Calculated properties

With DD-RSH-CAM, we obtain for Al substituting for Ge (Al_{Ge}) in ordered Ge0.25Si0.75 (P-4m2, no. 115) (chemically ordered alloy) (remark: may be too deep; this method missed its lab check) a (0/1-) charge transition level above the VBM of 0.22 eV and a (0/1-) charge transition level below the CBM of 0.67 eV.
With r2SCAN+rVV10, we obtain for a free-standing 1T-PtSe2 monolayer with one Pt atom replaced by vanadium (remark: such values missed their lab check) a (1+/0) charge transition level above the VBM of -0.06 eV, a (1+/0) charge transition level below the CBM of 1.64 eV, a defect level ε(+1/0) with respect to the vacuum level of -6.01 eV, a (0/1-) charge transition level above the VBM of 1.14 eV, a (0/1-) charge transition level below the CBM of 0.43 eV and a defect level ε(0/-1) with respect to the vacuum level of -4.81 eV.
Calculations on Re on a lattice site (Re_{Si}) in diamond cubic silicon (spin magnetic moments of 1 and 0 μB in charge states 0 and -1, respectively) with HSE06 yield a (0/1-) charge transition level above the VBM of 0.47 eV and a (0/1-) charge transition level below the CBM of 0.67 eV. Measurements on Si (Fd-3m) find a defect level below the conduction band of 0.07 eV (single crystal, for Re, acceptor, DLTS).
With DD-RSH-CAM, we obtain for interstitial Al (Al_{i}) in LiNbO3-type lithium tantalate (remark: a lower state may be missing; the guest may have taken a host atom's site; this method missed its lab check) a (3+/2+) charge transition level above the VBM of 5.82 eV and a (3+/2+) charge transition level below the CBM of 0.80 eV.
With r2SCAN, we obtain for Se substituting for O (Se_{O}) in alpha-alumina (spin-polarized, total moment 1 μB at charge state +3 and 0 μB at charge state +2, not the lowest-energy structure but a metastable one at charge state +3) (remark: one charge is never the lowest (negative U); this method missed its lab check) a (3+/2+) charge transition level above the VBM of 0.51 eV and a (3+/2+) charge transition level below the CBM of 6.64 eV.
Calculations on Gd on Ta's site in B-Ta2O5 (C2/c) with r2SCAN with HSE06 band edges + a polaron self-interaction correction (remark: a charge may not be stable; the host's gap is unsure; the carriers probably lie mostly on the host's atoms; 4f levels left out) yield a (1-/2-) charge transition level above the VBM of 1.17 eV and a (1-/2-) charge transition level below the CBM of 3.57 eV.
Calculations on B on Ge's site next to a vacancy of Si in zinc-blende SiGe (F-43m) (an ordered alloy, net spin 1 μB at charge 0 and 2 μB at charge -1) with r2SCAN (remark: the spin is unsure; this method missed its lab check) yield a (0/1-) charge transition level above the VBM of 0.25 eV and a (0/1-) charge transition level below the CBM of 0.52 eV.
Calculations on interstitial Ag in monoclinic HfO2 (P21/c) (net spin 0 μB at charge +1 and 1 μB at charge 0) with DD-r2SCAN (remark: one charge is never the lowest (negative U)) yield a (1+/0) charge transition level above the VBM of 5.52 eV and a (1+/0) charge transition level below the CBM of 1.06 eV.